InN in P6_3mc, hexagonal, screw-type threading dislocation, Burgers vector [0001], line along [0001], core structure: double 6 ring, with its middle columns unbonded, dipole array with cores 21 Å apart
functional: r²SCAN
remark: not checked against measurements; the cell has little or no gap, so it may not be converged
core energy (core radius b): 2.114 eV/Å
line energy (core and elastic parts): 2.695 eV/Å

AlAs in F-43m, cubic, extrinsic Frank partial, b = 1/3⟨111⟩, ξ = ⟨110⟩, SF plane (111), best core geometry from the search, dipole configuration under periodic boundary conditions, core spacing 19 Å
functional: r²SCAN
remark: not checked against measurements; the cell has little or no gap, so it may not be converged; a split core, whose energy depends on the cell
core energy (core radius b, mean of the Al and As cores): 0.822 eV/Å
line energy (core, elastic and stacking fault parts, mean of the Al and As cores): 1.039 eV/Å

GaN in P6_3mc, hexagonal, mixed-type threading dislocation with Burgers vector a+c, 1/3⟨11-23⟩(1-100) slip system, dislocation line along [0001], lowest-energy core configuration found, dipole supercell with cores 17 Å apart
functional: r²SCAN
remark: not checked against measurements; a split core, whose energy depends on the cell; the lowest core is split in two, so its energy depends on the cell
core energy (core radius b): 2.276 eV/Å
line energy (core and elastic parts): 3.749 eV/Å

ZnS in F-43m, cubic, undissociated screw dislocation, Burgers vector 1/2⟨110⟩, line along ⟨110⟩, core structure: shuffle set, in the middle of a six-membered ring, dipole array with cores 19 Å apart
functional: r²SCAN
remark: not checked against measurements
core energy (core radius b): 0.340 eV/Å
line energy (core and elastic parts): 0.608 eV/Å
prelogarithmic elastic factor: 0.237 eV/Å
excess volume per unit length: 0.4 Å³/Å